Compound	Symmetry	Case	Method	Remark	Result
CaY5Se6	C2/m	-	PET-OMat-S (machine-learned potential)	-	min. optical phonon freq. at Γ (imag. as negative) 49.87 1/cm
monoclinic Al5N4As	No. 8	Se replacing N (SeN) (site 1 of 2), 1 of 12 replaced	BLYP	-	N(E) within ~0.4 eV of EF 0.100 states/eV per atom
Na3LiPtO4	Cm	-	r2SCAN+rVV10	-	cell volume per atom 12.4 Å^3/atom
NiHgF6	R-3	neutral Li interstitial, 32-atom cell	vdW-DF	-	net spin magnetization integrated over the cell 1 μ_B; largest atomic spin magnetic moment 0.271 μ_B
hexagonal Ti4AuAsN2	No. 187	P replacing As (PAs), 1 of 4 replaced	r2SCAN+SOC	-	N(E) within ~0.4 eV of EF 0.449 states/eV per atom
tetragonal Ag11AuAlSn3	No. 123	-	WC	doubtful	N(E) within ~0.4 eV of EF 0.280 states/eV per atom
tetragonal Sc4IrZn3	No. 123	neutral Sc-on-Zn antisite (ScZn) (site 1 of 3), 32-atom host supercell, chemical potentials taken from the elemental phases	HSE06	doubtful: it includes the strain energy of another functional's geometry	formation enthalpy 1.97 eV
Hf2TiInC	P2/m	Sc substituting for Hf, 1 in 12	PBEsol	doubtful: it relaxed to a cell whose proportions differ from the given one's by over 8%	energy of substitution -0.41 eV
BaSrCa2Sn2	Pmn21	-	r²SCAN	-	formation energy -0.81 eV atom⁻¹
orthorhombic Ca2SnTe3	No. 71	-	PBEsol	doubtful	direction-averaged hole mass mh (harmonic mean) 0.299 m_0
tetragonal NiCu8	No. 139	-	r²SCAN	-	formation energy 0.01 eV atom⁻¹
hexagonal Hf5Si3	No. 193	Ni replacing Si (NiSi), 1 of 12 replaced	r²SCAN	-	a-axis length 7.844 Å; c-axis lattice parameter 5.505 Å; average distance from the dopant site to its 11 nearest neighbors 2.863 Å; relative change in mean atomic volume -0.094 %